First-principles data

r²SCAN predicts that Rb2WBr6 (rubidium tungsten bromide) (#139) has a formation energy of -1.27 eV per atom. As measured, Rb2WBr6 (Fm-3m) has a formation enthalpy of -1106 kJ/mol, or -1.274 eV/atom (single crystal, 298 K).
r²SCAN predicts that Ti3Fe2RuGe3 (titanium iron ruthenium germanide) (#38) has a volume of 14.3 Å³ per atom.
r2SCAN+rVV10 gives KCu3S3 (potassium copper sulfide) (#69) a volume of 19.9 Å³ per atom.
r2SCAN+U+rVV10 predicts that MnBr (R-3m) has a volume of 24.8 Å³ per atom.
HSEsol predicts that K2PdS2 (potassium palladium sulfide) (#71) has a formation energy of -1.07 eV per atom.
r²SCAN predicts that CaU2N4 (calcium uranium nitride) (#166) has a formation energy of -1.57 eV per atom.
r2SCAN+rVV10 predicts that K2RuTaO6 (potassium ruthenium tantalum oxide) (#225) has a magnetisation of 0.00 T, a size of the spin polarisation at Fermi level of 0.0 % and a lead of parallel spins over the best other order of -154.2 meV per magnetic atom.
GGA-PBE predicts that ZrS2 (Pnnm) has a formation energy of -1.45 eV per atom. When ZrS2 (hexagonal, P-3m1) is measured, the formation enthalpy is -577.4 kJ/mol (298 K).
r2SCAN+U+rVV10 gives Br2OV (#40) (remark: the magnetic order is undecided) a magnetic moment of 0.25 μB per atom.
r2SCAN+U gives NaFe2NbO6 (sodium iron niobium oxide) (#146) a magnetic moment of 0.00 μB per atom.
optB86b-vdW predicts that ILaSi (#164) has a calculated band gap of 0.00 eV.
r²SCAN gives Li3Fe5S8 (lithium iron sulfide) (#6) a density of 2.88 g/cm³, an energy above competing phases of 68 meV/atom, a cohesive energy of 4.02 eV/atom and a states at Fermi level of 0.30 per eV per atom.
r²SCAN predicts that the Na-Hg-Cd-Zn compound Na4HgCd2Zn (#115) (non-spin-polarized) has a density of 5.32 g/cm³, a cohesive energy of 1.13 eV/atom and a states at Fermi level of 0.39 per eV per atom.
GGA-PBE predicts that CLiN2Ta2 (#164) has a formation energy of -0.86 eV per atom.
r²SCAN gives ReCoOsB2 (rhenium cobalt osmium boride) (#44) a volume of 9.8 Å³ per atom.
r²SCAN gives LaPdZn4Si2 (lanthanum palladium zinc silicide) (#123) a bulk modulus of 95 GPa.
r2SCAN+U gives SrNi2F6 (strontium nickel fluoride) (#225) a magnetic moment of 0.00 μB per atom.
r²SCAN gives RbUF4 (rubidium uranium fluoride) (#57) a density of 6.24 g/cm³, an energy above competing phases of 35 meV/atom and a cohesive energy of 5.27 eV/atom.
r²SCAN gives GdMnB4 (gadolinium manganese boride) (#65) a density of 7.17 g/cm³, a cohesive energy of 5.95 eV/atom and a states at Fermi level of 0.26 per eV per atom.
r²SCAN gives SrCrAs (strontium chromium arsenide) (#129) a volume of 23.6 Å³ per atom.
r²SCAN gives ThTi2O6 (thorium titanium oxide) (#15) a magnetic moment of 0.00 μB per atom.
r2SCAN+U predicts that CrFeO6Te (#113) has a density of 5.76 g/cm³ and an energy above competing phases of 1 meV/atom.
r²SCAN predicts that ThIr2Ge2 (thorium iridium germanide) (#139) has a shear modulus of 97 GPa and a Young's modulus of 247 GPa.
r2SCAN+rVV10 gives AgHgSeTeTl (#62) (non-spin-polarized) a volume of 27.3 Å³ per atom.